Task: estimate the DFT (PBEsol) result for KSbTe2 (R3m) (remark: doubtful).
Answer: direction-averaged optical dielectric constant 13.71 and long-wavelength refractive index n<sub>∞</sub> averaged over polarisation directions 3.703

Task: estimate the DFT (r2SCAN) result for Th4N4Br3Cl (I4mm).
Answer: direction-averaged optical dielectric constant 5.554, long-wavelength refractive index n<sub>∞</sub> averaged over polarisation directions 2.357 and birefringence n<sub>∥</sub> − n<sub>⊥</sub> relative to the optic axis -0.201

Task: estimate the DFT (PBEsol) result for Pb<sub>2</sub>HgO<sub>2</sub>Cl<sub>2</sub> (C2/m, no. 12).
Answer: direction-averaged optical dielectric constant 5.426 and long-wavelength refractive index n<sub>∞</sub> averaged over polarisation directions 2.329

Q: What does DFT (r2SCAN) give for SrMg2H6 (P4/mmm) (at 8 GPa)?
A: The direction-averaged optical dielectric constant is 3.498, the long-wavelength refractive index n<sub>∞</sub> averaged over polarisation directions is 1.870 and the birefringence n<sub>∥</sub> − n<sub>⊥</sub> relative to the optic axis is -0.102.

Q: What does DFT (LDA) give for SrPdH6 (R-3m) (-2.25% uniaxial strain along [0001])?
A: The direction-averaged optical dielectric constant is 5.730, the long-wavelength refractive index n<sub>∞</sub> averaged over polarisation directions is 2.394 and the birefringence n<sub>∥</sub> − n<sub>⊥</sub> relative to the optic axis is 0.106.

Task: estimate the DFT (r2SCAN) result for HfTiRuPtSb2 (Cc) (+1.6% uniaxial strain along [010]) (remark: doubtful).
Answer: direction-averaged optical dielectric constant 16.85 and long-wavelength refractive index n<sub>∞</sub> averaged over polarisation directions 4.105

Q: What does r2SCAN+D3(BJ)-ATM give for BaTiP2S8 (P-3) (+4.5% biaxial strain in the (0001) plane) (remark: doubtful)?
A: The direction-averaged optical dielectric constant is 8.629 and the long-wavelength refractive index n<sub>∞</sub> averaged over polarisation directions is 2.938.

Q: What does DFT (PBEsol) give for NaTlCdSe<sub>2</sub> (C2/m, no. 12) (remark: doubtful)?
A: The direction-averaged optical dielectric constant is 7.998 and the long-wavelength refractive index n<sub>∞</sub> averaged over polarisation directions is 2.828.

Q: What does DFT (LDA) give for CaZnMg<sub>2</sub>O<sub>4</sub> (Pmm2, no. 25)?
A: The direction-averaged optical dielectric constant is 3.972 and the long-wavelength refractive index n<sub>∞</sub> averaged over polarisation directions is 1.993.

Task: estimate the DFT (PBEsol) result for YLuPBiO<sub>8</sub> (I-4m2, no. 119) (remark: doubtful).
Answer: direction-averaged optical dielectric constant 4.466 and long-wavelength refractive index n<sub>∞</sub> averaged over polarisation directions 2.113

Task: estimate the r2SCAN+D3(BJ) result for Ca<sub>4</sub>AsSeSCl (I-4m2, no. 119).
Answer: direction-averaged optical dielectric constant 5.326 and long-wavelength refractive index n<sub>∞</sub> averaged over polarisation directions 2.308

Task: estimate the DFT (PBEsol) result for ordered Hg<sub>0.5</sub>Zn<sub>0.5</sub>S (Pmc2<sub>1</sub>, no. 26) (remark: doubtful).
Answer: direction-averaged optical dielectric constant 8.069, orientation-averaged phonon thermal conductivity at 300 K 2.777 W m⁻¹ K⁻¹, isotopically pure lattice thermal conductivity κ<sub>pure</sub> at 300 K, averaged over x, y and z 2.820 W m⁻¹ K⁻¹ and long-wavelength refractive index n<sub>∞</sub> averaged over polarisation directions 2.841

Task: estimate the DFT (PBEsol) result for YIn<sub>2</sub>Cu<sub>3</sub>O<sub>6</sub> (C2/m, no. 12) (remark: doubtful).
Answer: direction-averaged optical dielectric constant 5.413 and long-wavelength refractive index n<sub>∞</sub> averaged over polarisation directions 2.327

Task: estimate the r2SCAN+D3(BJ)-ATM result for Ca<sub>2</sub>Y<sub>2</sub>AgAuTe<sub>6</sub> (Amm2, no. 38) (remark: doubtful).
Answer: direction-averaged optical dielectric constant 9.148 and long-wavelength refractive index n<sub>∞</sub> averaged over polarisation directions 3.025

Q: What does DFT (r2SCAN) give for SnSi<sub>2</sub>O<sub>6</sub> (Ima2, no. 46)?
A: The direction-averaged optical dielectric constant is 2.575 and the long-wavelength refractive index n<sub>∞</sub> averaged over polarisation directions is 1.605.

Q: What does r2SCAN+D3(BJ)-ATM give for Na<sub>2</sub>TiTeO<sub>6</sub> (R3, no. 146)?
A: The direction-averaged optical dielectric constant is 3.590, the long-wavelength refractive index n<sub>∞</sub> averaged over polarisation directions is 1.895 and the birefringence n<sub>∥</sub> − n<sub>⊥</sub> relative to the optic axis is -0.351.

Q: What does DFT (PBEsol) give for Cs3TeO4H (P-43m) (remark: doubtful)?
A: The direction-averaged optical dielectric constant is 3.021 and the long-wavelength refractive index n<sub>∞</sub> averaged over polarisation directions is 1.738.

Q: What does DFT (PBEsol) give for Mg<sub>4</sub>SO<sub>3</sub> (Amm2, no. 38)?
A: The direction-averaged optical dielectric constant is 3.496 and the long-wavelength refractive index n<sub>∞</sub> averaged over polarisation directions is 1.870.

Task: estimate the SG4 result for Bi2TaNbO8 (C2).
Answer: direction-averaged optical dielectric constant 6.595 and long-wavelength refractive index n<sub>∞</sub> averaged over polarisation directions 2.568

Task: estimate the DFT (r2SCAN) result for Ca<sub>3</sub>AlGa<sub>2</sub>Si<sub>2</sub>NbO<sub>14</sub> (C2, no. 5).
Answer: direction-averaged optical dielectric constant 3.289 and long-wavelength refractive index n<sub>∞</sub> averaged over polarisation directions 1.813

Task: estimate the DFT (PBEsol) result for cesium metaniobate (R3m, no. 160).
Answer: direction-averaged optical dielectric constant 4.953, long-wavelength refractive index n<sub>∞</sub> averaged over polarisation directions 2.226 and birefringence n<sub>∥</sub> − n<sub>⊥</sub> relative to the optic axis -0.190

Task: estimate the DFT (PBEsol) result for ScAgSe2 (P-421m) (remark: doubtful).
Answer: direction-averaged optical dielectric constant 12.73, orientation-averaged phonon thermal conductivity at 300 K 1.806 W m⁻¹ K⁻¹, lattice thermal conductivity κ<sub>⊥</sub> (normal to c) at 300 K 1.827 W m⁻¹ K⁻¹, lattice thermal conductivity κ<sub>L</sub> along c at 300 K 1.764 W m⁻¹ K⁻¹, isotopically pure lattice thermal conductivity κ<sub>pure</sub> at 300 K, averaged over x, y and z 1.814 W m⁻¹ K⁻¹ and long-wavelength refractive index n<sub>∞</sub> averaged over polarisation directions 3.568

Task: estimate the DFT (PBEsol) result for AuAs<sub>3</sub>O<sub>8</sub> (C2/m, no. 12) (remark: doubtful).
Answer: direction-averaged optical dielectric constant 4.410 and long-wavelength refractive index n<sub>∞</sub> averaged over polarisation directions 2.100

Q: What does DFT (PBEsol) give for CsK<sub>2</sub>Na<sub>2</sub>H<sub>5</sub> (C2/m, no. 12)?
A: The direction-averaged optical dielectric constant is 3.093 and the long-wavelength refractive index n<sub>∞</sub> averaged over polarisation directions is 1.759.

Task: estimate the DFT (PBEsol) result for MgSnAsP (I212121) (remark: doubtful).
Answer: direction-averaged optical dielectric constant 10.62 and long-wavelength refractive index n<sub>∞</sub> averaged over polarisation directions 3.259

Q: What does DFT (LDA) give for gallium mononitride (+3% biaxial strain in the (10-10) plane)?
A: The direction-averaged optical dielectric constant is 6.146 and the long-wavelength refractive index n<sub>∞</sub> averaged over polarisation directions is 2.479.
Experiment gives unstrained GaN (P63mc) an electronic permittivity of 5.35 and a refractive index of 2.33.

Task: estimate the r2SCAN+D3(BJ)-ATM result for TlInSe<sub>2</sub>O<sub>6</sub>F<sub>2</sub> (Pm, no. 6).
Answer: direction-averaged optical dielectric constant 3.425 and long-wavelength refractive index n<sub>∞</sub> averaged over polarisation directions 1.851

Task: estimate the DFT (PBEsol) result for ordered Hf<sub>0.25</sub>Zr<sub>0.75</sub>O<sub>2</sub> (Pm, no. 6).
Answer: direction-averaged optical dielectric constant 6.155 and long-wavelength refractive index n<sub>∞</sub> averaged over polarisation directions 2.481

Q: What does DFT (PBEsol) give for SbInO<sub>3</sub> (R3c, no. 161)?
A: The direction-averaged optical dielectric constant is 5.013, the long-wavelength refractive index n<sub>∞</sub> averaged over polarisation directions is 2.239 and the birefringence n<sub>∥</sub> − n<sub>⊥</sub> relative to the optic axis is -0.101.

Q: What does DFT (PBEsol) give for CdMg3SeTe3 (Amm2) (remark: doubtful)?
A: The direction-averaged optical dielectric constant is 6.133 and the long-wavelength refractive index n<sub>∞</sub> averaged over polarisation directions is 2.476.

Q: What does DFT (PBEsol) give for RbNaPtC<sub>2</sub> (P3m1, no. 156) (remark: doubtful)?
A: The direction-averaged optical dielectric constant is 14.63 and the long-wavelength refractive index n<sub>∞</sub> averaged over polarisation directions is 3.825.

Q: What does DFT (PBEsol) give for Sr<sub>3</sub>CaCl<sub>4</sub>Br<sub>4</sub> (Cm, no. 8)?
A: The direction-averaged optical dielectric constant is 3.122 and the long-wavelength refractive index n<sub>∞</sub> averaged over polarisation directions is 1.767.